DFT results

Compound	Space group	Functional	Surface energy σ [J m-2]
Cd$_{15}$PbGe$_8$Si$_8$P$_{32}$(100) surface	P$\bar{4}$	DFT-r2SCAN	0.84
BaCuGe(10$\bar{1}$1) surface	P6$_3$/mmc	DFT-PBEsol	0.79